Compound	Symmetry	Case	Theory	Remark	Result
α-Ti₂Se	-	-	r2SCAN meta-GGA	-	nearest neighbours (Ti–Se) 2.54 Å
Th₂Re₂Si₂C	C2/m, No. 12	electrons in the conduction band	r²SCAN+SOC	The undoped crystal's own electrons and holes change the coefficient by 10 μV/K or more up to 10²¹ per cm³ at 300 K, up to 10²¹ at 600 K and up to 10²¹ at 900 K, and the second set's often at heavier doping and lower temperature too. Those values hang on the overlap, and on giving electrons and holes the same relaxation time. r2SCAN can close a real gap. HSE06 gives these bands no gap	highest power factor over relaxation time (300 K) 3.3 ×10¹⁰ W/(m K² s); highest power factor over relaxation time (600 K) 6.1 ×10¹⁰ W/(m K² s); highest power factor over relaxation time (900 K) 5.9 ×10¹⁰ W/(m K² s)
neodymium disulfide	P2₁/c, No. 14	-	r2SCAN meta-GGA	-	highest polar longitudinal frequency 306 cm-1
Cd₂Sn₂Sb₃As	C2, No. 5	electrons in the conduction band	HSE06+SOC	-	Seebeck coefficient at 300 K (doping 1e+18 per cm³) -73 μV/K; Seebeck coefficient at 300 K (doping 1e+19 per cm³) -34 μV/K